Computed values

Compound  Space group  Case  Method  Remark  E_form [eV/atom]
K2NaCrH6  Fm-3m  -  r2SCAN meta-GGA  -  -0.31
Rb3Mn2Br7  I4/mmm  -  r²SCAN+rVV10  not the ground state  -1.81
Pd2AuGa2  P4/mbm  -  r2SCAN meta-GGA  -  -0.49
FeCo4Ni4  I4/mmm  -  DFT (PBEsol)  -  -0.01
GaB4AsP3Sb  P1  -  optPBE-vdW  doubtful: it includes the strain energy of another functional's geometry  -0.10
Ba4PdCuZn2  P-6m2  -  r²SCAN+rVV10  -  -0.26
Nb5Cr4Fe  P4/mmm  -  r²SCAN+rVV10  doubtful: it includes the strain energy of another functional's geometry  0.13
CrMnIrSi  F-43m  -  SevenNet-0 (machine-learned potential)  -  -0.41
BaHBrCl  Pm  -  DFT (PBEsol)  -  -1.88
TaAu5  C2/m  -  MACE-MPA-0 (machine-learned potential)  -  0.02
Ag2AsSe3  Imm2  -  DFT-LDA  doubtful: it includes the strain energy of another functional's geometry  0.01
HfSn3S5Se3  Pm  free-standing 2D crystal, 1 layer  PET-MAD-S 1.6+D3(BJ) (machine-learned potential)  -  -0.74